1. La4O4BrClI2 in I4mm: MACE-MPA-0 (machine-learned potential) V/N 26 Å^3/atom
2. PdAl2 in Fm-3m: r²SCAN+rVV10 V/N 17 Å^3/atom